Within rSCAN, tetragonal Zr$_{2}$Co$_{2}$BiSb in #115 (remark: doubtful: it includes the strain energy of another functional's geometry) is found to have a mixing energy relative to ZrCoBi and ZrCoSb in the F-43m structure of 3.329 meV per atom.